Simulation summary

At the MACE-MPA-0 (machine-learned potential) level, cubic CeLaRu4 (space group F-43m, No. 216) (at 16 GPa) shows a V/N of 17.0 A^3/atom.